Within rev-vdW-DF2//r²SCAN+rVV10, HfI4 adsorbed on a full inhibitor layer of butylphosphonic acid (bound by BuPO3H2 + OH* → PC4H10O3* + H2O; 3.4 per nm²) on amorphous SiO2 surface with an OH density of 4.1 nm⁻² (1.45 nm² surface unit cell) (remark: not checked against measurements; one patch of a glass that a learned potential made; the slab has a lower form) is found to have a molecular adsorption energy, E(surface + molecule) − E(surface) − E(molecule) of -1.22 eV.